RuGe (Pm-3m) by DFT (r2SCAN) => net magnetization 0.0 Bohr magnetons per atom
Sr5V6O18 (Cmmm) by DFT (r2SCAN) => theoretical energy band gap 0.0 eV
CaHfGe2 (P21/m) by DFT (r2SCAN) => D_calc 7.01 g/cc, energy above the lowest-energy combination of other phases 45 meV per atom, cohesive energy 4.74 eV/atom, DOS at the Fermi level 0.32 per eV per atom
Y2Zn2Se5 (C2/m) by r²SCAN+rVV10 => volume per atom 26 Å3/atom
Sr3Tm2Si5 (P21/m) by DFT (r2SCAN) (remark: 4f moments left out; the magnetic order is undecided) => maximum atomic magnetic moment μ_max 0.06 μ_B, μ0M 0.02 T, abs((N_↑ − N_↓)/(N_↑ + N_↓)) at EF 9 %
Sc5C3As (Cmcm) by DFT (r2SCAN) => volume per atom 16 Å3/atom
Sn2PO4 (C2) by r²SCAN+rVV10 => first-step weight loss due to O2 release 19.3 %
Mn6MoO12 (R-3) by DFT (r2SCAN) => spin-spiral energy gain over the lowest collinear state 0.0 meV per magnetic atom, spin-spiral twist rate q 0 ° per nm, spin-spiral turn angle between the closest neighbors that turn, measured from collinear alignment 0.00 degrees
FeSi2 (P4/mmm) by DFT (r2SCAN) => D_calc 5.06 g/cc, cohesive energy 4.88 eV/atom, DOS at the Fermi level 0.301 per eV per atom [measured: density = 4.99 g/cm³ (ferdisilicite (tetragonal))]
Al4TaV3B2O16 (P2/m) by hybrid DFT (HSE06) => E (HSE06) 306 GPa, modulus of rigidity from HSE06 121 GPa, B0 217 GPa
LaCu5Si (P21/c) by DFT (r2SCAN) => D_calc 7.68 g/cc, energy above the lowest-energy combination of other phases 84 meV per atom, cohesive energy 4.22 eV/atom, DOS at the Fermi level 0.35 per eV per atom
WMo2N (C2/m) by DFT (r2SCAN) => heat of formation -0.2 eV/atom